Simulation summary

scandium zirconate (Sc₄Zr₃O₁₂) (P1) / r2SCAN meta-GGA / strongest IR peak position 370 cm^-1 / IR intensity of the most intense mode 1683 km/mol / total intensity of the IR-active modes 22645 km/mol / wavenumber of the highest-lying longitudinal polar phonon 760 cm^-1
YAgCr₂O₈ (I4̄) / r2SCAN meta-GGA / strongest IR peak position 858 cm^-1 / IR intensity of the most intense mode 4781 km/mol / total intensity of the IR-active modes 9632 km/mol / wavenumber of the highest-lying longitudinal polar phonon 949 cm^-1
Mg₃₁NiO₃₂ (Pm3̄m) / r2SCAN+U and HSE06 / strongest IR peak position 400 cm^-1 / IR intensity of the most intense mode 35855 km/mol / total intensity of the IR-active modes 37920 km/mol / wavenumber of the highest-lying longitudinal polar phonon 718 cm^-1
CaCu2F8 (I422) / r2SCAN meta-GGA / strongest IR peak position 660 cm^-1 / IR intensity of the most intense mode 552 km/mol / total intensity of the IR-active modes 2060 km/mol / wavenumber of the highest-lying longitudinal polar phonon 709 cm^-1
Sr₃GeSe₄ (Pmn2₁) / r2SCAN+rVV10 and r2SCAN / strongest IR peak position 29 cm^-1 / IR intensity of the most intense mode 274 km/mol / total intensity of the IR-active modes 1744 km/mol / wavenumber of the highest-lying longitudinal polar phonon 217 cm^-1
CsCu₃O₂ (P3̄m1) / r2SCAN meta-GGA / strongest IR peak position 569 cm^-1 / IR intensity of the most intense mode 536 km/mol / total intensity of the IR-active modes 721 km/mol / wavenumber of the highest-lying longitudinal polar phonon 640 cm^-1
yttrium platinum antimonide (YPtSb) (F4̄3m) / r2SCAN meta-GGA / strongest IR peak position 184 cm^-1 / IR intensity of the most intense mode 103 km/mol / total intensity of the IR-active modes 151 km/mol / wavenumber of the highest-lying longitudinal polar phonon 187 cm^-1
Hf₂RuPdSb₂ (I4̄2d) / r2SCAN meta-GGA / strongest IR peak position 217 cm^-1 / IR intensity of the most intense mode 645 km/mol / total intensity of the IR-active modes 1940 km/mol / wavenumber of the highest-lying longitudinal polar phonon 245 cm^-1
CdZn₃Se₄ (Amm2) / r2SCAN+rVV10 and r2SCAN / strongest IR peak position 198 cm^-1 / IR intensity of the most intense mode 311 km/mol / total intensity of the IR-active modes 1357 km/mol / wavenumber of the highest-lying longitudinal polar phonon 244 cm^-1
KNd₂CuS₄ (Cmcm) / r2SCAN meta-GGA / strongest IR peak position 183 cm^-1 / IR intensity of the most intense mode 1137 km/mol / total intensity of the IR-active modes 3286 km/mol / wavenumber of the highest-lying longitudinal polar phonon 326 cm^-1
Sr₃SmRhO₆ (R3̄c) / r2SCAN meta-GGA / strongest IR peak position 472 cm^-1 / IR intensity of the most intense mode 1797 km/mol / total intensity of the IR-active modes 6611 km/mol / wavenumber of the highest-lying longitudinal polar phonon 585 cm^-1
Zn₃BeS₄ (P4̄3m) / r2SCAN meta-GGA / strongest IR peak position 490 cm^-1 / IR intensity of the most intense mode 1601 km/mol / total intensity of the IR-active modes 2910 km/mol / wavenumber of the highest-lying longitudinal polar phonon 529 cm^-1
iridium(V) fluoride (IrF₅) (C2/c) / r2SCAN+rVV10 and HSE06 / strongest IR peak position 534 cm^-1 / IR intensity of the most intense mode 346 km/mol / total intensity of the IR-active modes 1114 km/mol / wavenumber of the highest-lying longitudinal polar phonon 736 cm^-1
HoTaO4 (C2/c) / r2SCAN meta-GGA / strongest IR peak position 550 cm^-1 / IR intensity of the most intense mode 1265 km/mol / total intensity of the IR-active modes 5792 km/mol / wavenumber of the highest-lying longitudinal polar phonon 834 cm^-1
Fe₂O(SO₄)₂ (C2/m) / r2SCAN+U and HSE06 / strongest IR peak position 1139 cm^-1 / IR intensity of the most intense mode 1948 km/mol / total intensity of the IR-active modes 13039 km/mol / wavenumber of the highest-lying longitudinal polar phonon 1288 cm^-1
Cu2HgSiS4 (I-42m) / r2SCAN meta-GGA / strongest IR peak position 471 cm^-1 / IR intensity of the most intense mode 1449 km/mol / total intensity of the IR-active modes 2589 km/mol / wavenumber of the highest-lying longitudinal polar phonon 521 cm^-1